Computed values

| compound | space group | case | functional | remark | result |
|---|---|---|---|---|---|
| IrAl3 | C2/m | (010) facet, film thickness 8.7 Å | DFT-PBEsol | - | E_surf 1.69 J m-2 |
| Mn2CuAl | Pmmm | (110) surface, 8.6 Å film | WC | - | net spin moment 1.45 μ_B/atom |
| MnP-type PdGe | Pnma | (001) surface, 9.5 Å film | DFT-PBE | - | mean NN distance 2.521 Å; film thickness measured between the outermost atomic centers 8.446 Å; minimum interatomic distance 2.501 Å |
| HfZrO4 | I41/a | - | DFT-PBEsol | doubtful | hole effective mass (harmonic mean over directions) 1.613 m_0 |
| M'-type YTaO4 | - | (010) facet, film thickness 5.5 Å | PET-OMAD-S (machine-learned potential) | - | E_surf 0.69 J m-2 |
| HgZnS2 | P3m1 | Al substituting for Hg (site 2 of 3), 1 in 9 | DFT-PBE | doubtful | energy of substitution -1.70 eV |
| Ca3MgF8 | Pm-3m | - | DFT-PBE | - | theoretical density 3.141 g/cm³; mean NN distance 2.283 Å; lattice parameter a 5.392 Å; average distance from Ca to its 8 nearest neighbors 2.362 Å; average distance from Mg to its 8 nearest neighbors 2.256 Å |
| Ge3Si | P63mc | (10-10) facet, 3.5-Å-thick slab passivated with hydrogen | HSE06@PBE | - | electron affinity (EA) 2.97 eV |
| GaAl6As7 | Cm | neutral As vacancy (site 6 of 7), supercell size: 42 atoms | DFT (r2SCAN) | doubtful | total magnetization of the cell 1 Bohr magnetons |
| NiCu | Pm-3m | (110) facet, film thickness 5.9 Å | DFT-PBEsol | doubtful | DOS within ~0.2 eV of E_F 1.539 states/eV per atom; largest atomic spin magnetic moment 0.003 Bohr magnetons; DOS spin polarization near E_F -66.21 % |
| rock-salt MnO | Fm-3m | (001) surface, 17.4 Å film | vdW-DF-C09 | not the ground state; doubtful: it includes the strain energy of another functional's geometry | E_surf 1.01 J m-2 |
| Na4SeSO8 | F222 | - | DFT (LDA) | - | ΔH_mix relative to Na2SeO4 (Fddd) and Na2SO4 (Fddd) 3.935 meV atom⁻¹ |